First-principles data

crystal & symmetry & method & density [g/cm^3] & E$_{coh}$ [eV/atom] & electronic density of states at the Fermi level N(E$_{F}$) [per eV per atom] \\
\hline
IrLa$_{2}$As & Fm$\bar{3}$m, #225 & r2SCAN+rVV10 & 9.31 & 5.72 & 0.009 \\